{"formula": "α-cristobalite SiO₂(101) with a single-silanol density of 4.9 nm⁻²", "case": "band of the umbrella of CH3 bonded to Al (2 modes per cell) at the reacting site after the step Hf-O-H* + AlMe3 → Hf-O-AlMe2* + CH4 (earlier: HfCl4 binds at O-H and loses Cl as HCl, then H2O replaces the grafted group's Cl with OH, releasing HCl (three times)), 1.6 nm² cell", "xc": "r²SCAN+rVV10", "remark": "not checked against measurements; the product may have lower forms", "IR intensity per cell with the field normal to the surface [km/mol]": 32}
{"formula": "pre-reaction complex of the gas-phase protolysis Al(CH₃)₂Cl + CH₃C(O)OH → Al(CH₃C(O)O)(CH₃)Cl + CH₄", "case": "singlet", "xc": "ωB97X-D3(BJ)", "relative entropy at 298 K and 1 bar (vs. separated reactants) [J/(mol K)]": -175.4, "length of the extra chlorine-hydrogen bond connecting the two reaction partners [Å]": 1.99, "MBO of the extra Cl–H bond between the two reactants": 0.20, "net Hirshfeld charge on the first reactant moiety [e]": -0.22}
{"formula": "monoclinic hafnia", "case": "point defect Se_O, threefold O site, neutral, Se relaxed off the site", "xc": "HSE06 (partly with r²SCAN force constants) + T-matrix", "remark": "not checked against measurements; the host's anharmonic force constants fit less well than usual", "minimum resonant phonon-scattering frequency, sharp or broad, from the phase shifts δ(ω) [THz]": 3.0}
{"formula": "gas-phase formation of Ti(SiCl₃)(CH₃)Cl₂ and HCl from Ti(CH₃)Cl₃ and SiHCl₃ by silylation", "xc": "PBE0-D3(BJ)//ωB97X-D3(BJ)", "remark": "not checked against measurements", "ΔH_rxn at 298 K [kJ/mol]": 168.1}
{"formula": "O-O bond scission in adsorbed O₂ to give 2 O* on Ir(100)", "xc": "harmonic transition-state theory on rev-vdW-DF2", "remark": "this method missed its lab check on barriers; it probably has a faster way to split", "log10 of the rate constant of the forward reaction in s⁻¹ at 200 °C": 12.4, "log10 of the rate constant of the forward reaction in s⁻¹ at 300 °C": 12.5, "log10 of the rate constant of the forward reaction in s⁻¹ at 400 °C": 12.6, "log10 of the reverse rate constant in s⁻¹ at 300 °C, per site at unit coverages": -7.1, "base-10 logarithm of the reactive sticking coefficient at 300 °C": 0.0}
{"formula": "zinc-blende ZnSe", "sg": "F4̄3m", "case": "Al_Zn–Hᵢ, charge 0, C3v symmetry, atom: the defect's Al, with 1 H and 4 Se as neighbours", "xc": "r2SCAN", "on-site IFC along the stiffest principal axis (rest of the lattice fixed) [eV/Å²]": 11.1, "second-largest eigenvalue of the single-atom Hessian (all other atoms frozen) [eV/Å²]": 10.5, "smallest eigenvalue of the on-site force-constant matrix with all other atoms held fixed [eV/Å²]": 10.4}
{"formula": "GaN(0001), with OH on three in four of the top Ga atoms and H2O on the rest", "case": "C atom (in C2H5Zn; bonded to 2 H, C and Zn) of the adsorbed product of the step O-H* + ZnEt2 → O-ZnEt* + C2H6, coverage 0.95 per nm²", "xc": "r²SCAN ΔSCF on r²SCAN+rVV10 geometries", "remark": "its lab check passed, but had no case like this; the slab has an unscreened polarization field; the surface is metastable, as it has a lower form; the slab's own field lowers the top's lines by roughly 0.2 eV against the substrate's; the product may have lower forms", "C 1s binding energy (referenced to the vacuum level of the adsorbate-free surface, calibrated to one measured line) [eV]": 287.99}
{"formula": "surface reaction BH₃_ads → BH₂_ads + H_ads on Mo(321) with 7.2 × 10¹⁴ cm⁻² of preadsorbed Br", "case": "1.11 nm² cell", "xc": "rev-vdW-DF2", "remark": "this method missed its lab check on clean surfaces' barriers; any barrier to entering the layer is left out", "apparent activation barrier, referenced to the gas-phase reactant [eV]": -2.38}
{"formula": "oxygen-transfer redox reaction IrCl(CO)₃(g) + N₂O(g) → IrOCl(CO)₃(g) + N₂(g)", "xc": "PBE0-D3(BJ)//ωB97X-D3(BJ)", "remark": "the same calculation in ωB97M-V missed its lab check on transition metals' reaction enthalpies; a species has a lower, rearranged form", "ΔH_rxn at 298 K [kJ/mol]": 34.5}
{"formula": "Ga₂O₃ in the amorphous state", "case": "Ga atom (bonded to 4 O; 2.99 Å from the defect) at interstitial H (charge -1; as H on metal; nearest metals Ga at 1.6 Å, Ga at 1.8 Å, Ga at 2.8 Å, Ga at 2.9 Å and Ga at 3.0 Å)", "xc": "r2SCAN", "remark": "not checked against measurements; a learned potential made the glass; usually not the lowest form at this charge; without the cell's charged background, about 0.2 eV higher per unit of positive charge; with the core hole its sign may differ", "initial-state Ga 1s core-level shift (CLS) from the mean Ga binding energy in the defect-free film [eV]": 0.34, "Ga 1s binding energy shift in the initial-state approximation, relative to the same atom without the defect [eV]": 0.13}
{"formula": "clean Ta(110) surface", "case": "band of the bend of CH bonded to two C and two Ta (mixed with the bend of CH bonded to two C and Ta; C-C stretch of CH bonded to two C and Ta; the 4th highest in wavenumber of 9 such; 2 modes per cell) at the reacting site after the step RuCp2 → Ru(C5H5)* + C5H5*, 1.2 nm² cell", "xc": "PBEsol", "remark": "not checked against measurements; the product may have lower forms", "IR intensity per cell with the field normal to the surface [km/mol]": 0.8}
{"formula": "substitutional V on the Ta site in amorphous Ta₂N", "case": "mean over sites", "xc": "RPBE on r²SCAN geometries", "remark": "not checked against measurements; a learned potential made the glass", "substitution energy relative to bulk V and bulk Ta [eV]": -0.17}
{"formula": "molybdenite (molybdenum disulphide)", "sg": "P6₃/mmc", "case": "Se_S–V_S, 2H polytype, at the measured lattice, charge 0, atom: Mo with 4 S at 2.36 to 2.39 Å and 1 Se at 2.51 Å, 2.4 Å from the defect", "xc": "r2SCAN", "Mo Bader charge q (ground state) [e]": 1.02, "Mo Bader charge variation ΔQ with respect to the perfect lattice [e]": -0.22}
{"formula": "the reaction WOCl4* → WOCl3* + Cl* on Si-terminated tetragonal WSi2(112) precovered with 18.5 W per nm²", "case": "1.24 nm² cell", "xc": "rev-vdW-DF2", "remark": "this method missed its lab check on clean surfaces' barriers; the layer is metastable; the clean surface was searched harder than the layer; the clean surface's value is doubtful; further bonds break past the saddle", "coverage-induced shift of the transition-state energy from its clean-surface value, both relative to the gas phase [eV]": -5.23}
{"formula": "wurtzite ZnO with Ca on 50% of the cation sites", "case": "stress-free, one quasi-random Zn24Ca24O48 cell, single domain", "xc": "PBEsol", "remark": "the same calculation in r2SCAN+rVV10 missed its lab check", "d33,f (clamped film, along c) [pm/V]": 29.93}
{"formula": "reaction Ru(chd)(CO)3* → Ru(cyclo[CH2CHCHCHCHCH])(CO)3* + H* on Ru(10-15) precovered with 11.8 H per nm²", "case": "1.69 nm² cell, chd: 1,3-cyclohexadiene", "xc": "optB88-vdW//rev-vdW-DF2", "remark": "the same calculation in rev-vdW-DF2 missed its lab check on clean surfaces' barriers; it binds differently on the clean surface", "coverage-induced shift of the transition-state energy from its clean-surface value, both relative to the gas phase [eV]": 1.46}
{"formula": "near-interface Ga vacancy in a pseudomorphic Al₀.₂₅Ga₀.₇₅N/GaN(0001) heterostructure", "case": "1.6 Å into the GaN from interface 2, the N face, (000-1), of GaN against Al0.25Ga0.75N, at a site bonded to 4 N", "xc": "TASK", "remark": "one site in one model; the defect moves or rebonds away from this site; a broken-symmetry spin state; the same calculation in HSE06 missed its lab check", "effective U for charge state +2 [eV]": -1.12, "effective U for charge state +1 [eV]": 0.42}
{"formula": "amorphous In-Ga oxide (In:Ga = 1:2)", "case": "Ga atom (neighbours O at 1.83, 1.84 and 1.86 Å; nearest metal Ga at 3.11 Å; 2.56 Å from the defect) with the most spin in its sphere at an O vacancy holding one H (charge 0; as H on metal; the missing O was bonded to 3 Ga; nearest metals Ga at 1.6 Å, Ga at 2.2 Å, Ga at 2.6 Å, Ga at 2.8 Å and Ga at 3.1 Å)", "xc": "LAK on r²SCAN geometries", "remark": "a learned potential made the glass; this form is never the stable one in HSE06", "spin-up minus spin-down s-electron count in the atomic PAW sphere [electrons]": 0.074, "on-site p spin magnetisation within the PAW radius [electrons]": 0.083, "n_d↑ − n_d↓ in the atom's PAW sphere [electrons]": 0.008}
{"formula": "wurtzite CdSe", "sg": "P63mc", "case": "Pb on Cd's site", "xc": "HSE06", "remark": "a further charge may be stable; a charge may not be stable", "most positive stable charge state [e]": 2}
{"formula": "indium zinc oxide (amorphous, 1 In per 2 Zn)", "case": "O atom (bonded to 2 In and 2 Zn; 3.69 Å from the defect) at an O vacancy holding one H (charge -1; as H on metal; the missing O was bonded to 2 In and 2 Zn; nearest metals Zn at 1.9 Å, In at 2.1 Å, In at 2.3 Å, Zn at 2.7 Å and Zn at 3.2 Å)", "xc": "HSE06 on r²SCAN geometries", "remark": "such values missed their lab check; a learned potential made the glass; it may ionize in a larger cell; metals trap two of the electrons, and in HSE06 such forms are almost never as stable as charge +1", "¹⁷O quadrupolar coupling constant C_Q [MHz]": 1.30}
{"formula": "reaction Rh(C2H4)2(acac)* → Rh(C2H4)(acac)* + C2H4* on Rh(111) precovered with 10.2 O per nm²", "case": "1.57 nm² cell, acac: acetylacetonate", "xc": "rev-vdW-DF2", "remark": "this method missed its lab check on clean surfaces' barriers; it binds differently on the clean surface; the clean surface's value is doubtful", "coverage-induced shift of the transition-state energy from its clean-surface value, both relative to the gas phase [eV]": 1.66}
{"formula": "first transition state in the aqueous cleavage of the Si-O bond of Si(OH)2-O in the ring Si(OH)2O(SiH2O)4 (a cluster model of SiO2) by water (helped by NH3)", "case": "3 further explicit waters, etchant at 1 mol/L, associative path; at this point: Si-O forms and H transfer", "xc": "B3LYP-D4/C-PCM", "Si-O bond distance (bond to the leaving group) [Å]": 1.667, "absolute value of the imaginary frequency [cm^-1]": 478, "interatomic distance r(Si-O) for the developing bond [Å]": 1.950, "bond angle between the attacking and departing groups [degrees]": 84}
{"formula": "amorphous indium gallium zinc oxide with an atomic ratio of In:Ga:Zn = 2:1:2", "case": "O atom (bonded to 2 In and 1 Zn; 2.52 Å from the defect) at an O vacancy holding one H (charge -1; as H on metal; the missing O was bonded to 3 In and 1 Ga; nearest metals Ga at 1.8 Å, In at 2.2 Å, In at 2.4 Å, In at 2.5 Å and Ga at 3.4 Å)", "xc": "LAK on r²SCAN geometries", "remark": "such values missed their lab check; a learned potential made the glass; it may ionize in a larger cell; metals trap two of the electrons, and in HSE06 such forms are almost never as stable as charge +1", "¹⁷O quadrupolar coupling constant C_Q [MHz]": 3.94}
{"formula": "non-crystalline InGaZnO₄ formed by cooling at 3 kelvin per picosecond", "case": "O atom (bonded to 1 In, 1 Ga and 2 Zn; 3.83 Å from the defect) at interstitial H (charge -1; as a hydroxyl; nearest metals Ga at 2.4 Å, Ga at 2.4 Å, Zn at 2.6 Å, Ga at 3.2 Å and Ga at 3.3 Å)", "xc": "r2SCAN", "remark": "not checked against measurements; a learned potential made the glass; it may ionize in a larger cell; metals trap two of the electrons, and in HSE06 such forms are almost never as stable as charge +1; without the cell's charged background, about 0.2 eV higher per unit of positive charge; with the core hole its sign may differ", "initial-state O 1s core-level shift (CLS) from the mean O binding energy in the defect-free film [eV]": 0.52, "O 1s binding energy shift in the initial-state approximation, relative to the same atom without the defect [eV]": 0.05}
{"formula": "pyrrole adsorbed on Si(111), with one H on each top Si atom", "case": "coverage 0.87 per nm², intact", "xc": "r²SCAN+rVV10", "remark": "not checked against measurements", "adsorption energy (negative if bound) [eV]": -0.32}
{"formula": "first intermediate in silicon nitride wet etching, modeled as aqueous Si-N hydrolysis of the SiF₃-NHSiH₃ cluster with assistance from H₃PO₄", "case": "3 further explicit waters, etchant at 1 mol/L, associative path; at this point: adduct", "xc": "ωB97M-V/SMD//B3LYP-D4", "Wiberg bond index of the newly formed Si–O bond": 0.46}
{"formula": "planar-constrained hexagonal h-AlN with 8.33% of the cations replaced by Mg and 8.33% by Si", "case": "clamped to the wurtzite phase's (0001) plane at +3% biaxial strain, one quasi-random Al40Mg4Si4N48 cell", "xc": "r2SCAN", "remark": "not checked against measurements", "cell parameter a [Å]": 3.206, "c [Å]": 4.259}
{"formula": "gallium zinc oxide (amorphous, 1 Ga per 2 Zn)", "case": "O atom (neighbours Ga at 1.83 Å (which has 4 O), Ga at 1.84 Å (4 O), Zn at 2.13 Å (4 O); 3.5 Å from the defect) at an O vacancy (charge +2; the missing O was bonded to 1 Ga and 2 Zn; nearest metals Ga at 1.9 Å, Zn at 2.6 Å, Zn at 3.0 Å, Ga at 3.0 Å and Zn at 3.6 Å)", "xc": "r²SCAN ΔSCF", "remark": "not checked against measurements; a learned potential made the glass; without the cell's charged background, about 0.2 eV higher per unit of positive charge", "O 1s BE shift vs. mean O BE of the defect-free film [eV]": -0.33}
{"formula": "SiO₂ on strained Si₀.₅Ge₀.₅(001), lattice-matched in-plane to Si", "case": "Si dangling bond (backed by two Si and one Ge, a model of the Pb1 centre) near the interface, 1.0 Å into the Si0.5Ge0.5 from interface 1, total charge 0, reaction: Si• + HF → Si-F + H", "xc": "RPBE", "remark": "one path at one site in one model; not checked against measurements", "reaction energy for infinitely separated reactants and products [eV]": 0.89}
{"formula": "In₂O₃ in the amorphous state", "case": "H atom (neighbours In at 1.74 Å (which has 4 O); nearest O at 2.33 and 2.60 Å; H at 1.64 Å) at two interstitial H from a split H2 (charge 0; as one H on metal and a hydroxyl; the metals nearest to either H are In at 1.7 Å, In at 2.7 Å, In at 2.8 Å, In at 2.9 Å and In at 3.2 Å)", "xc": "LAK on r²SCAN geometries", "remark": "such values missed their lab check, which had only other elements; a learned potential made the glass; includes a lasting rearrangement of the glass", "²H NMR quadrupolar coupling parameter C_Q [MHz]": 0.063, "asymmetry η_Q of the quadrupole coupling tensor": 0.12}
{"formula": "the gas-phase dissociative electron attachment e⁻ + Rh(CO)(PMe3) → Rh(PMe3)⁻ + CO", "xc": "CCSD(T)//ωB97X-D3(BJ)", "remark": "not checked against measurements", "thermodynamic energy threshold E_thr at 0 K [eV]": 1.20}
{"formula": "transition state of the gas-phase reaction HfCl4 + Si(OH)3(Si(OH)3) → Hf(Si(OH)3)Cl3 + SiCl(OH)3", "case": "singlet path; second reactant: a molecular model of an oxygen vacancy, which is an Si-Si bond; surface modeled: silica", "xc": "ωB97X-D3(BJ)", "remark": "another of the model's groups binds in the highest saddle, which may lie too low", "absolute value of the imaginary frequency [cm^-1]": 37, "length of the extra hafnium-oxygen bond connecting the two reaction partners [Å]": 2.28, "MBO of the extra Hf–O bond between the two reactants": 0.36, "net Hirshfeld charge on the first reactant moiety [e]": -0.27}